{"formula": "Sn at the [1-100](11-21) STGB in hcp Ru (tilt axis [1-100], boundary plane (11-21))", "case": "one solute per 0.84 nm² of boundary area", "xc": "PBEsol", "remark": "only its sign in r2SCAN was checked against measurements", "effect of solute on work of separation, per solute atom, Rice-Wang (positive = cohesion-enhancing, negative = embrittling), without solute rearrangement to other surface sites [eV]": -2.68}
{"formula": "Al substituting for Ti at the coincidence interface of C54 TiSi2(001) with Ta-terminated WC-type TaN(0001)", "case": "one solute in every 1.38 nm², 7:19 surface cells coincident, 4.2° twist, TaN lattice strained by -1.2% and -1.8%, axes ordered from a (shortest) to c (longest)", "xc": "r2SCAN", "remark": "this method missed its lab check; an idealized interface, with no sites tried inside the TaN; the host has moments that may be an artifact; the conductor would break within itself first", "free-surface minus interface segregation energy per solute atom (Rice-Wang, negative = embrittling), with the solute on the TiSi2 fracture surface [eV]": -0.25, "areal change in work of separation caused by the solute (negative if embrittling), solute on the TiSi2 fracture surface [J m-2]": -0.03}
{"formula": "Bi at the Σ5 (310)[001] symmetric tilt grain boundary in fcc Cu", "case": "one solute atom per 0.81 nm²", "xc": "PBEsol", "remark": "only its sign in r2SCAN was checked against measurements", "effect of solute on work of separation, per solute atom, Rice-Wang (positive = cohesion-enhancing, negative = embrittling), ground-state solute site on either fracture surface [eV]": -1.47}
{"formula": "Ni at the Σ5 symmetric tilt grain boundary on the (310) plane with [001] tilt axis in fcc Ag", "case": "one solute per 1.07 nm² of boundary area", "xc": "PBEsol", "remark": "only its sign in r2SCAN was checked against measurements", "effect of solute on work of separation, per solute atom, Rice-Wang (positive = cohesion-enhancing, negative = embrittling), without solute rearrangement to other surface sites [eV]": 0.74}
{"formula": "O segregated to the coincidence interface between Rh(111) and TiN(001)", "case": "1 solute per 1.00 nm², 16:11 surface unit cell match, twist angle 4.3°, TiN strain 2.4% and -0.8%", "xc": "r2SCAN", "remark": "this method missed its lab check; an idealized interface, with no sites tried inside the TiN; the host has moments that may be an artifact", "change in Griffith work of interfacial separation per solute atom (Rice-Wang, negative if embrittling), solute on the rhodium fracture surface [eV]": -1.20, "change in ideal work of separation per area, solute remaining on the Rh surface [J m-2]": -0.19}
{"formula": "Al substituting for Si at the coincidence interface of C54 TiSi2(001) with Ru(0001)", "case": "area per solute atom 0.79 nm², surface unit cell ratio 1:3, rotation angle 29.9°, Ru strain 2% and 1.4%, axis convention a < b < c", "xc": "PBEsol", "remark": "the same calculation in r2SCAN missed its lab check; an idealized interface, with no sites tried inside the Ru; the conductor would break within itself first", "change in Griffith work of interfacial separation per solute atom (Rice-Wang, negative if embrittling), solute on the ruthenium fracture surface [eV]": -0.06}
{"formula": "substitutional Cl at the Rh site of the Σ5 (310)[001] symmetric tilt grain boundary in CsCl-type RhAl", "case": "one solute per 0.84 nm² of boundary area", "xc": "r2SCAN", "remark": "not checked against measurements", "effect of solute on work of separation, per solute atom, Rice-Wang (positive = cohesion-enhancing, negative = embrittling), without solute rearrangement to other surface sites [eV]": -4.21, "Δ(2γ_int), solute left at its as-cleaved site [J m-2]": -0.80, "as-cleaved fracture-surface segregation energy relative to substitutional solute in bulk RhAl (negative = attractive) [eV]": -6.79}
{"formula": "Ru-for-Ni substitution at the Σ9 (221)[1-10] STGB of CsCl-type NiAl", "case": "one solute per 0.74 nm² of boundary area", "xc": "RPBE", "remark": "not checked against measurements; the cut leaves faces that lie above the crystal's plain ones", "effect of solute on work of separation, per solute atom, Rice-Wang (positive = cohesion-enhancing, negative = embrittling), ground-state solute site on either fracture surface [eV]": -0.08}
{"formula": "Al in bcc Mo at the Σ = 3 symmetric tilt boundary, GB plane (111), rotation axis [1-10]", "case": "one solute per 0.69 nm² of boundary area", "xc": "r2SCAN", "remark": "only its sign was checked against measurements", "effect of solute on work of separation, per solute atom, Rice-Wang (positive = cohesion-enhancing, negative = embrittling), without solute rearrangement to other surface sites [eV]": -0.46, "Δ(2γ_int), solute left at its as-cleaved site [J m-2]": -0.11}
{"formula": "interstitial C atom at the commensurate interface between the Si-terminated (111) surfaces of NiSi2 and 3C-SiC", "case": "1 solute per 1.13 nm², 9:13 surface unit cell match, twist angle 13.9°, SiC strain 2.9% and 2.9%", "xc": "RPBE", "remark": "the same calculation in r2SCAN missed its lab check; an idealized interface, with no sites tried inside the SiC; the conductor would break within itself first; includes a transfer of charge that parted faces wouldn't have", "free-surface minus interface segregation energy per solute atom (Rice-Wang, negative = embrittling), with the solute on the SiC fracture surface [eV]": -0.68}
{"formula": "interstitial H at the coincidence interface of C54 TiSi2(001) with Si-terminated 3C-SiC(111)", "case": "one solute in every 0.59 nm², 3:7 surface cells coincident, 10.7° twist, SiC lattice strained by 1.6% and 1%, axes ordered from a (shortest) to c (longest)", "xc": "RPBE", "remark": "the same calculation in r2SCAN missed its lab check; an idealized interface, with no sites tried inside the SiC", "free-surface minus interface segregation energy per solute atom (Rice-Wang, negative = embrittling), with the solute on the TiSi2 fracture surface [eV]": -0.46}
{"formula": "H-doped Σ7 (321)[-111] symmetric tilt grain boundary in fcc Ir", "case": "one solute per 0.83 nm² of boundary area", "xc": "RPBE", "remark": "only its sign in r2SCAN was checked against measurements", "effect of solute on work of separation, per solute atom, Rice-Wang (positive = cohesion-enhancing, negative = embrittling), ground-state solute site on either fracture surface [eV]": -1.05}
{"formula": "Cu-for-Al substitution at the Σ9 (221)[1-10] STGB of CsCl-type RuAl", "case": "one solute per 0.80 nm² of boundary area", "xc": "r2SCAN", "remark": "not checked against measurements", "effect of solute on work of separation, per solute atom, Rice-Wang (positive = cohesion-enhancing, negative = embrittling), without solute rearrangement to other surface sites [eV]": -0.10, "Δ(2γ_int), solute left at its as-cleaved site [J m-2]": -0.02, "as-cleaved fracture-surface segregation energy relative to substitutional solute in bulk RuAl (negative = attractive) [eV]": -0.46}
{"formula": "Si at the coincidence interface of Ir(111) with Ta-terminated WC-type TaN(0001)", "case": "one solute atom per 1.02 nm², matched at 16:13 surface cells, rotated by 13.9°, TaN strained by 2.7% and 2.7%", "xc": "r2SCAN", "remark": "this method missed its lab check; an idealized interface, with no sites tried inside the TaN; the host has moments that may be an artifact; the conductor would break within itself first", "change in Griffith work of interfacial separation per solute atom (Rice-Wang, negative if embrittling), solute on the iridium fracture surface [eV]": -0.77, "change in ideal work of separation per area, solute remaining on the Ir surface [J m-2]": -0.12}
{"formula": "Mn substituting for Ru at the coincidence interface of RuAl(110) with N-terminated TiN(111)", "case": "one solute atom per 1.64 nm², matched at 13:21 surface cells, rotated by 11.3°, TiN strained by 1.7% and -1.2%", "xc": "r2SCAN", "remark": "this method missed its lab check; an idealized interface, with no sites tried inside the TiN; the host has moments that may be an artifact", "free-surface minus interface segregation energy per solute atom (Rice-Wang, negative = embrittling), with the solute on the RuAl fracture surface [eV]": 0.23, "areal change in work of separation caused by the solute (negative if embrittling), solute on the RuAl fracture surface [J m-2]": 0.02}
{"formula": "interfacial F in the Rh(111)/Ta-TaN(0001) coincidence interface (Ta-terminated TaN, WC structure type)", "case": "1 solute per 1.00 nm², 16:13 surface unit cell match, twist angle 13.9°, TaN strain 1.5% and 1.5%", "xc": "RPBE", "remark": "the same calculation in r2SCAN missed its lab check; an idealized interface, with no sites tried inside the TaN; the conductor would break within itself first", "change in Griffith work of interfacial separation per solute atom (Rice-Wang, negative if embrittling), solute on the rhodium fracture surface [eV]": -0.90}
{"formula": "P on the Al site at the coincidence interface between NiAl(110) and Ta-terminated TaN(0001) in the WC structure", "case": "1 solute per 1.51 nm², 13:20 surface unit cell match, twist angle 16.1°, TaN strain 1.5% and -0.6%", "xc": "PBEsol", "remark": "the same calculation in r2SCAN missed its lab check; an idealized interface, with no sites tried inside the TaN; the conductor would break within itself first", "free-surface minus interface segregation energy per solute atom (Rice-Wang, negative = embrittling), with the solute on the NiAl fracture surface [eV]": 0.59}
{"formula": "S at the coincidence heterointerface of Rh(111) on Si-terminated 3C-SiC(111)", "case": "1 solute per 0.75 nm², 4:3 surface unit cell match, twist angle 30°, SiC strain 0.7% and 0.7%", "xc": "r2SCAN", "remark": "this method missed its lab check; an idealized interface, with no sites tried inside the SiC; the conductor would break within itself first", "change in Griffith work of interfacial separation per solute atom (Rice-Wang, negative if embrittling), solute on the rhodium fracture surface [eV]": -2.78, "change in ideal work of separation per area, solute remaining on the Rh surface [J m-2]": -0.59}
{"formula": "Mn replacing Mo at the (112)[1-10] STGB in C11b MoSi2", "case": "one solute per 0.82 nm² of boundary area", "xc": "r2SCAN", "remark": "not checked against measurements", "effect of solute on work of separation, per solute atom, Rice-Wang (positive = cohesion-enhancing, negative = embrittling), ground-state solute site on either fracture surface [eV]": -0.86, "areal change in separation energy caused by the solute, for the most favorable site on either fracture surface [J m-2]": -0.17, "fracture-surface segregation energy, lowest over the sites of both surfaces, relative to substitutional solute in bulk MoSi2 (negative = attractive) [eV]": -1.09}
{"formula": "Al at the Σ3 (111)[1-10] symmetric tilt grain boundary in fcc Rh", "case": "one solute atom per 0.75 nm²", "xc": "RPBE", "remark": "only its sign in r2SCAN was checked against measurements", "effect of solute on work of separation, per solute atom, Rice-Wang (positive = cohesion-enhancing, negative = embrittling), ground-state solute site on either fracture surface [eV]": -0.20}
{"formula": "Zr at the coincidence heterointerface of Cu(111) on Si-terminated 3C-SiC(111)", "case": "1 solute per 0.72 nm², 13:9 surface unit cell match, twist angle 13.9°, SiC strain -1.4% and -1.4%", "xc": "PBEsol", "remark": "the same calculation in r2SCAN missed its lab check; an idealized interface, with no sites tried inside the SiC; the conductor would break within itself first; includes a transfer of charge that parted faces wouldn't have", "free-surface minus interface segregation energy per solute atom (Rice-Wang, negative = embrittling), with the solute on the SiC fracture surface [eV]": 0.31}
{"formula": "interstitial C at the coincidence interface of tetragonal MoSi2(110) with N-terminated TiN(111)", "case": "one solute atom per 0.71 nm², matched at 4:9 surface cells, rotated by 0.1°, TiN strained by 0.9% and 0.6%", "xc": "r2SCAN", "remark": "this method missed its lab check; an idealized interface, with no sites tried inside the TiN; the fracture surfaces are metastable", "free-surface minus interface segregation energy per solute atom (Rice-Wang, negative = embrittling), with the solute on the TiN fracture surface [eV]": 0.21, "areal change in work of separation caused by the solute (negative if embrittling), solute on the TiN fracture surface [J m-2]": 0.05}
{"formula": "Al at the Ru/TiN coincidence phase boundary, (0001) plane of Ru against the Ti-terminated (111) plane of TiN", "case": "1 solute per 1.01 nm², 16:13 surface unit cell match, twist angle 13.9°, TiN strain 0.3% and 0.3%", "xc": "r2SCAN", "remark": "this method missed its lab check; an idealized interface, with no sites tried inside the TiN; the conductor would break within itself first", "change in Griffith work of interfacial separation per solute atom (Rice-Wang, negative if embrittling), solute on the ruthenium fracture surface [eV]": -0.75, "change in ideal work of separation per area, solute remaining on the Ru surface [J m-2]": -0.12}
{"formula": "As substituting for Si at the coincidence interface of tetragonal WSi2(110) with N-terminated TiN(111)", "case": "1 solute per 0.71 nm², 4:9 surface unit cell match, twist angle 0.2°, TiN strain 1.2% and 0.4%", "xc": "RPBE", "remark": "the same calculation in r2SCAN missed its lab check; an idealized interface, with no sites tried inside the TiN", "free-surface minus interface segregation energy per solute atom (Rice-Wang, negative = embrittling), with the solute on the WSi2 fracture surface [eV]": -1.44}
{"formula": "interstitial H at the coincidence interface of tetragonal MoSi2(110) with bcc Ta(110)", "case": "1 solute per 1.06 nm², 3:7 surface unit cell match, twist angle 24.7°, Ta strain 1.4% and -3.1%", "xc": "PBEsol", "remark": "the same calculation in r2SCAN missed its lab check; an idealized interface, with no sites tried inside the Ta; the conductor would break within itself first", "free-surface minus interface segregation energy per solute atom (Rice-Wang, negative = embrittling), with the solute on the MoSi2 fracture surface [eV]": 0.11}
{"formula": "S substituting for Mo at the coincidence interface of tetragonal MoSi2(110) with Si-terminated 3C-SiC(111)", "case": "1 solute per 0.71 nm², 4:9 surface unit cell match, twist angle 0.1°, SiC strain -2% and -2.3%", "xc": "PBEsol", "remark": "the same calculation in r2SCAN missed its lab check; an idealized interface, with no sites tried inside the SiC", "free-surface minus interface segregation energy per solute atom (Rice-Wang, negative = embrittling), with the solute on the MoSi2 fracture surface [eV]": -1.68}
{"formula": "Cu substituting for Si at the (110) twin boundary in MnP-type NiSi", "case": "one solute atom per 0.68 nm²", "xc": "r2SCAN", "remark": "not checked against measurements; the fracture surfaces are metastable", "effect of solute on work of separation, per solute atom, Rice-Wang (positive = cohesion-enhancing, negative = embrittling), ground-state solute site on either fracture surface [eV]": 0.41, "areal change in separation energy caused by the solute, for the most favorable site on either fracture surface [J m-2]": 0.10, "fracture-surface segregation energy, lowest over the sites of both surfaces, relative to substitutional solute in bulk NiSi (negative = attractive) [eV]": -0.26}
{"formula": "Ti substituting for Al at the Σ5 (310)[001] symmetric tilt grain boundary in L12 Al3Sc", "case": "one solute atom per 1.06 nm²", "xc": "PBEsol", "remark": "not checked against measurements", "effect of solute on work of separation, per solute atom, Rice-Wang (positive = cohesion-enhancing, negative = embrittling), ground-state solute site on either fracture surface [eV]": 0.83}
{"formula": "S substituting for Cu at the Σ5 (310)[001] symmetric tilt grain boundary in θ-CuAl2", "case": "one solute atom per 0.91 nm²", "xc": "PBEsol", "remark": "not checked against measurements", "effect of solute on work of separation, per solute atom, Rice-Wang (positive = cohesion-enhancing, negative = embrittling), ground-state solute site on either fracture surface [eV]": -1.58}
{"formula": "Ti substituting for Si at the (211) twin boundary in C11b WSi2", "case": "one solute atom per 0.85 nm²", "xc": "r2SCAN", "remark": "not checked against measurements", "effect of solute on work of separation, per solute atom, Rice-Wang (positive = cohesion-enhancing, negative = embrittling), without solute rearrangement to other surface sites [eV]": 1.49, "Δ(2γ_int), solute left at its as-cleaved site [J m-2]": 0.28, "as-cleaved fracture-surface segregation energy relative to substitutional solute in bulk WSi2 (negative = attractive) [eV]": -0.96}
{"formula": "O at the Mo/β-Si3N4 coincidence phase boundary, (110) plane of Mo against (0001) plane of β-Si3N4", "case": "1 solute per 1.05 nm², 15:2 surface unit cell match, twist angle 19.5°, Si3N4 strain 3.6% and 1.5%", "xc": "PBEsol", "remark": "the same calculation in r2SCAN missed its lab check; an idealized interface, with no sites tried inside the Si3N4; the fracture surfaces are metastable", "change in Griffith work of interfacial separation per solute atom (Rice-Wang, negative if embrittling), solute on the molybdenum fracture surface [eV]": -1.48}
{"formula": "Ni at the coincidence interface of Rh(111) with β-Si3N4(0001)", "case": "one solute atom per 1.56 nm², matched at 25:3 surface cells, rotated by 30°, Si3N4 strained by 2% and 2%", "xc": "r2SCAN", "remark": "this method missed its lab check; an idealized interface, with no sites tried inside the Si3N4; the host has moments that may be an artifact", "change in Griffith work of interfacial separation per solute atom (Rice-Wang, negative if embrittling), solute on the rhodium fracture surface [eV]": 0.08, "change in ideal work of separation per area, solute remaining on the Rh surface [J m-2]": 0.01}